First-principles data

formula & system & functional & EA [eV] \\
\hline
ordered W₀.₅Mo₀.₅S₂ & ultrathin sheet & PBEsol & 4.00 \\